DFT results

With SevenNet-l3i5 (machine-learned potential), we obtain for SrCdO2 (R-3m) (on the lattice of SrCaO2) a bulk modulus of 84 GPa.

With SevenNet-0 (machine-learned potential), we obtain for Mn3ZnF8 (P-42m) (-1.2% uniaxial strain along [001]) a mean atomic volume of 12.1 Å³/atom.